DFT results

r2SCAN gives an In atom (bonded to 5 O; 3.90 Å from the defect) at an O vacancy holding one H (charge -1; as H on metal; the missing O was bonded to 2 In, 1 Ga and 1 Zn; nearest metals In at 1.3 Å, In at 2.1 Å, Ga at 2.3 Å, Zn at 2.7 Å and Ga at 3.4 Å) in amorphous InGaZnO$_4$ generated with a cooling rate of 3 K/ps (remark: not checked against measurements; a learned potential made the glass; metals trap two of the electrons, and in HSE06 such forms are almost never as stable as charge +1; without the cell's charged background, about 0.2 eV higher per unit of positive charge; with the core hole its sign may differ) an initial-state chemical shift of the In 1s binding energy from its mean in the defect-free film of 0.12 eV and an initial-state chemical shift of the In 1s XPS binding energy from the same atom's defect-free value of -0.04 eV.
r2SCAN predicts that an In atom (bonded to 5 O; 3.38 Å from the defect) at interstitial H (charge -1; as H on metal; nearest metals In at 1.8 Å, Zn at 1.8 Å, In at 3.0 Å, Zn at 3.1 Å and Zn at 3.2 Å) in amorphous indium gallium zinc oxide with an atomic ratio of In:Ga:Zn = 2:1:2 (remark: not checked against measurements; a learned potential made the glass; usually not the lowest form at this charge; without the cell's charged background, about 0.2 eV higher per unit of positive charge; with the core hole its sign may differ) has an initial-state chemical shift of the In 1s binding energy from its mean in the defect-free film of -0.21 eV and an initial-state chemical shift of the In 1s XPS binding energy from the same atom's defect-free value of -0.09 eV.
r2SCAN predicts that an In atom (bonded to 6 O; 2.81 Å from the defect) at interstitial H (charge +1; as a hydroxyl; nearest metals Zn at 2.4 Å, Zn at 2.6 Å, In at 2.6 Å, In at 2.8 Å and In at 3.0 Å) in amorphous indium-zinc oxide (1:1 In:Zn) (remark: not checked against measurements; a learned potential made the glass; without the cell's charged background, about 0.2 eV higher per unit of positive charge; with the core hole its sign may differ) has an initial-state chemical shift of the In 1s binding energy from its mean in the defect-free film of 0.34 eV and an initial-state chemical shift of the In 1s XPS binding energy from the same atom's defect-free value of 0.22 eV.
r2SCAN predicts that an In atom (with a share of the trapped electrons; neighbours O at 2.11, 2.23, 2.25 and 2.27 Å; nearest metal In at 2.83 Å; 3.62 Å from the defect) at interstitial H (charge -1; as a hydroxyl; nearest metals Ga at 2.4 Å, In at 2.8 Å, In at 3.0 Å, In at 3.1 Å and In at 3.1 Å) in amorphous In-Ga-Zn oxide (In:Ga:Zn = 10:1:1) (remark: not checked against measurements; a learned potential made the glass; metals trap two of the electrons, and in HSE06 such forms are almost never as stable as charge +1; includes a lasting rearrangement of the glass; without the cell's charged background, about 0.2 eV higher per unit of positive charge; with the core hole its sign may differ) has an initial-state chemical shift of the In 1s binding energy from its mean in the defect-free film of 0.44 eV and an initial-state chemical shift of the In 1s XPS binding energy from the same atom's defect-free value of 0.31 eV.
r2SCAN gives an In atom (bonded to 5 O and 1 H; to 6 O without the defect; 1.98 Å from the defect) at an O vacancy holding one H (charge -1; as H on metal; the missing O was bonded to 2 In and 2 Zn; nearest metals Zn at 1.5 Å, In at 2.1 Å, In at 2.2 Å, Zn at 2.4 Å and In at 3.4 Å) in amorphous indium gallium zinc oxide with an atomic ratio of In:Ga:Zn = 2:1:1 (remark: not checked against measurements; a learned potential made the glass; it may ionize in a larger cell; metals trap two of the electrons, and in HSE06 such forms are almost never as stable as charge +1; without the cell's charged background, about 0.2 eV higher per unit of positive charge; with the core hole its sign may differ) an initial-state chemical shift of the In 1s binding energy from its mean in the defect-free film of 0.38 eV and an initial-state chemical shift of the In 1s XPS binding energy from the same atom's defect-free value of 0.30 eV.
r2SCAN predicts that an In atom (bonded to 5 O; to 6 O without the defect; 2.55 Å from the defect) at an O vacancy holding one H (charge +1; as H on metal; the missing O was bonded to 1 In, 1 Ga and 1 Zn; nearest metals Ga at 1.9 Å, Zn at 2.3 Å, In at 2.6 Å, Zn at 3.0 Å and In at 3.5 Å) in amorphous indium gallium zinc oxide with an atomic ratio of In:Ga:Zn = 4:2:3 (remark: not checked against measurements; a learned potential made the glass; without the cell's charged background, about 0.2 eV higher per unit of positive charge; with the core hole its sign may differ) has an initial-state chemical shift of the In 1s binding energy from its mean in the defect-free film of 0.60 eV and an initial-state chemical shift of the In 1s XPS binding energy from the same atom's defect-free value of 0.38 eV.
r2SCAN predicts that an In atom (bonded to 4 O; 3.53 Å from the defect) at an O vacancy (charge 0; the missing O was bonded to 3 In; nearest metals In at 1.5 Å, In at 1.9 Å, In at 2.9 Å, In at 3.5 Å and In at 3.7 Å) in amorphous indium gallium zinc oxide with an atomic ratio of In:Ga:Zn = 4:1:1 (remark: not checked against measurements; a learned potential made the glass; the structure isn't a minimum in HSE06; with the core hole its sign may differ) has an initial-state chemical shift of the In 1s binding energy from its mean in the defect-free film of 0.70 eV and an initial-state chemical shift of the In 1s XPS binding energy from the same atom's defect-free value of 0.01 eV.
r2SCAN gives an In atom (bonded to 6 O; 2.79 Å from the defect) at interstitial H (charge +1; as a hydroxyl; nearest metals Zn at 2.6 Å, In at 2.8 Å, Zn at 2.8 Å, In at 2.9 Å and Ga at 3.0 Å) in amorphous indium gallium zinc oxide with an atomic ratio of In:Ga:Zn = 5:1:3 (remark: not checked against measurements; a learned potential made the glass; includes a lasting rearrangement of the glass; without the cell's charged background, about 0.2 eV higher per unit of positive charge; with the core hole its sign may differ) an initial-state chemical shift of the In 1s binding energy from its mean in the defect-free film of -0.15 eV and an initial-state chemical shift of the In 1s XPS binding energy from the same atom's defect-free value of 0.26 eV.
r2SCAN predicts that an In atom (with a share of the trapped electrons; neighbours O at 2.15, 2.17, 2.24, 2.24 and 2.62 Å; nearest metal In at 2.76 Å; 2.96 Å from the defect) at interstitial H (charge -1; as a hydroxyl; nearest metals In at 2.5 Å, In at 2.6 Å, In at 2.6 Å, In at 2.7 Å and In at 3.0 Å) in amorphous indium-zinc oxide (5:1 In:Zn) (remark: not checked against measurements; a learned potential made the glass; it may ionize in a larger cell; metals trap two of the electrons, and in HSE06 such forms are almost never as stable as charge +1; includes a lasting rearrangement of the glass; without the cell's charged background, about 0.2 eV higher per unit of positive charge; with the core hole its sign may differ) has an initial-state chemical shift of the In 1s binding energy from its mean in the defect-free film of 0.30 eV and an initial-state chemical shift of the In 1s XPS binding energy from the same atom's defect-free value of 0.28 eV.
r2SCAN gives an In atom (bonded to 4 O; to 5 O without the defect; 2.64 Å from the defect) at an O vacancy (charge 0; the missing O was bonded to 2 In and 1 Ga; nearest metals Ga at 1.6 Å, In at 1.9 Å, In at 2.6 Å, In at 3.5 Å and In at 3.7 Å) in amorphous indium gallium zinc oxide with an atomic ratio of In:Ga:Zn = 3:1:1 (remark: not checked against measurements; a learned potential made the glass; it may ionize in a larger cell; with the core hole its sign may differ) an initial-state chemical shift of the In 1s binding energy from its mean in the defect-free film of 0.70 eV and an initial-state chemical shift of the In 1s XPS binding energy from the same atom's defect-free value of 0.24 eV.
r2SCAN predicts that an In atom (bonded to 6 O; 3.51 Å from the defect) at an O vacancy (charge 0; the missing O was bonded to 2 Ga and 1 Zn; nearest metals Ga at 1.4 Å, Ga at 1.4 Å, Zn at 2.1 Å, In at 3.1 Å and Zn at 3.2 Å) in amorphous indium gallium zinc oxide with an atomic ratio of In:Ga:Zn = 1:1:2 (remark: not checked against measurements; a learned potential made the glass; with the core hole its sign may differ) has an initial-state chemical shift of the In 1s binding energy from its mean in the defect-free film of -0.26 eV and an initial-state chemical shift of the In 1s XPS binding energy from the same atom's defect-free value of 0.02 eV.
r2SCAN gives an In atom (bonded to 5 O; 3.57 Å from the defect) at an O vacancy holding one H (charge +1; as H on metal; the missing O was bonded to 3 In; nearest metals In at 2.0 Å, In at 2.1 Å, In at 2.2 Å, In at 3.7 Å and In at 3.7 Å) in amorphous In-Ga oxide (In:Ga = 3:1) (remark: not checked against measurements; a learned potential made the glass; without the cell's charged background, about 0.2 eV higher per unit of positive charge; with the core hole its sign may differ) an initial-state chemical shift of the In 1s binding energy from its mean in the defect-free film of -0.06 eV and an initial-state chemical shift of the In 1s XPS binding energy from the same atom's defect-free value of 0.16 eV.